{"formula": "Nb3PtS8", "sg": "P-3m1", "xc": "DFT (LDA)", "mean density of states in a window of roughly ±0.4 eV centred on E_F [states/eV per atom]": 0.442}
{"formula": "sodium lithium molybdenum fluoride NaLi₂MoF₆", "sg": "R3̄", "xc": "MS1", "maximum spin magnetic moment on a single atom [μB]": 2.592}
{"formula": "GeC", "sg": "P3m1", "case": "at 5 GPa", "xc": "PET-OMat-S (machine-learned potential)", "lowest q = 0 optical phonon frequency ν_opt (minus sign if imaginary) [cm^-1]": 100.1}
{"formula": "intermetallic MnRu", "sg": "Imma", "case": "with the lattice vectors of VRu", "xc": "optB86b-vdW", "net magnetic moment μ [μ_B/atom]": 1.57}